With TASK on r2SCAN geometries, we obtain for Al-doped 3C-SiC (F-43m) with 3.7% of the Si sites substituted (1.8×10²¹ cm⁻³) (without spin-orbit coupling, periodic arrangement of neutral dopant atoms, undoped bulk r2SCAN cell dimensions) (remark: not checked against measurements) a free-hole density normalized to the dopant density (p/N_dop) of 1.

With r2SCAN+rVV10, we obtain for cluster of 2 W atoms on Cu(111) (most stable isomer lying flat on the surface) a shortest W-W distance in the cluster of 2.17 Å, a d_min to surface Cu of 2.49 Å, a cluster net charge from Bader analysis of 0.43 e, a sum of the Hirshfeld spin moments of the cluster atoms of 0.0 μ_B and a cluster adhesion energy referenced to the unrelaxed gas-phase cluster in its supported shape (positive means bound) of 5.47 eV.

With HSE06 on r2SCAN geometries, we obtain for an O atom (bonded to 2 Ga and 1 Zn; 3.07 Å from the defect) at interstitial H (charge -1; as H on metal; nearest metals Zn at 1.6 Å, Ga at 2.2 Å, Ga at 2.4 Å, Ga at 2.9 Å and Ga at 3.0 Å) in gallium zinc oxide (amorphous, 1 Ga per 1 Zn) (remark: such values missed their lab check; a learned potential made the glass; usually not the lowest form at this charge) a ¹⁷O NMR quadrupolar coupling parameter C_Q of 5.68 MHz.

Calculations on the reaction cyclo[C(CH(CH3)2)CHCHC(CH2)CHCH]* → cyclo[C(C(CH3)2)CHCHC(CH2)CHCH]* + H* on Ru(0001) with harmonic transition-state theory on RPBE//rev-vdW-DF2 yield a log10 of the forward rate constant in s⁻¹ at 200 °C of 6.4, a log10 of the forward rate constant in s⁻¹ at 300 °C of 7.5, a log10 of the forward rate constant in s⁻¹ at 400 °C of 8.3 and a log10 of the reverse rate coefficient in s⁻¹ per surface site at 300 °C, for unit coverages of the reacting species of 8.2.

With HSE06 on r2SCAN+rVV10 geometries, we obtain for tetragonal (P42/nmc) Hf0.5Zr0.5O2:Gd with Gd at a cation-site fraction of 6.25% and compensating V_O at an O-site fraction of 1.56% (0% biaxial strain relative to the polar phase's (001) plane, lowest-energy orientation for this phase, one Hf15Zr15Gd2O63 SQS cell) (remark: not checked against measurements; 4f levels left out) a calculated bandgap (counting any defect levels) of 5.72 eV.

Calculations on an O atom (bonded to H and O, and to Al of the surface) of intact adsorbed H2O2 on bare (110) face of NiAl (θ = 1.08 nm⁻²) with PBEsol ΔSCF on r2SCAN+rVV10 geometries (remark: not checked against measurements; at best metastable, as a reacted form is lower) yield a ΔEB(O 1s) relative to H2O2(g) (O bound to H and O) after adding Φ of the adsorbate-free surface of -2.86 eV.

With r2SCAN+rVV10, we obtain for a freestanding anatase (I41/amd) TiO2 (112) slab with 6 cation layers (after adsorption of 3 H2O per 29 Å² on each of the two surfaces) (remark: not checked against measurements) an interlayer spacing between cation layers 1 and 2 (numbered from the surface, averaged over both faces) of 2.309 Å, an interlayer spacing between cation layers 2 and 3 (numbered from the surface, averaged over both faces) of 2.329 Å and an interlayer spacing between cation layers 3 and 4 (numbered from the surface, averaged over both faces) of 2.322 Å.

With DFT (PBEsol), we obtain for B_Ga in GaN (charge-neutral) (remark: from a small supercell, whose images affect the defect strongly) a shortest B–N interatomic distance of 1.66 Å, a radial force constant of the shortest B–N pair of 2.6 eV/Å², a 2nd to 4th shortest B–N interatomic distance of 1.67 Å and a radial force constant kr between B and each of the 2nd to 4th closest neighbouring N atoms of 1.7 eV/Å².

With r2SCAN+rVV10, we obtain for the ligand transfer F* + SiCl4 → Cl* + SiFCl3, which hands Cl to a top La atom (originally bonded to 9 F; already with 2 Cl in place of as many F) on LaF3(0001) (1.33 nm² cell) a ΔZPE_ads (before reaction) of 0.02 eV.

With r2SCAN-D4//ωB97X-D3(BJ), we obtain for the gas-phase dissociative electron attachment e⁻ + Hf(NMe2)3 → Hf(NMe2)2⁻ + NMe2 (remark: not checked against measurements) a reaction threshold energy from thermochemistry at 0 K of 3.67 eV.

Calculations on wurtzite Al0.75Sc0.25N with As on 8.33% of the anion sites (stress-free, one quasi-random Al36Sc12N44As4 cell) with r2SCAN+rVV10 (remark: this method missed its lab check) yield an optical dielectric constant normal to the c-axis of 5.45 and an ε∞ (E ∥ c) of 5.90.

Calculations on a short-circuited metal-ferroelectric-metal capacitor of P4mm PbTiO3(001) with SrO-terminated SrNbO3(001) as the metal (17 cation planes thick, ending in TiO2, cubic perovskite SrNbO3 strained to fit the film, abrupt single-domain model, planes counted from the interface that the polarization points away from) with r2SCAN+rVV10 (remark: not checked against measurements) yield a layer-resolved density of states at EF for cation layer 1 of 0.028 per eV per cation, a layer-resolved density of states at EF for cation layer 2 of 0.0011 per eV per cation, a layer-resolved density of states at EF for cation layer 3 of 0.11 per eV per cation, a layer-resolved density of states at EF for cation layer 4 of 0.0019 per eV per cation, a layer-resolved density of states at EF for cation layer 5 of 0.19 per eV per cation and a layer-resolved density of states at EF for cation layer 6 of 0.0030 per eV per cation.